1. amorphous SiO2 with 4.1 OH per nm², band of the O-H stretch of hydrogen-bonded OH bonded to Si (one mode per cell) at the reacting site after the step O-H* + SiMe3Cl → O-SiMe2Cl* + CH4, 1.5 nm² cell: DFT (PBEsol) (remark: not checked against measurements; one small patch, and a learned potential made the glass; the product may have lower forms) infrared intensity (per cell, field normal to the surface) 76 km/mol